Simulation summary

r²SCAN predicts that La2In3Si2 [C2/m] has a mean La Bader volume of 23.6 Å3, a mean In Bader volume of 26.2 Å3 and a mean Si Bader volume of 24.1 Å3.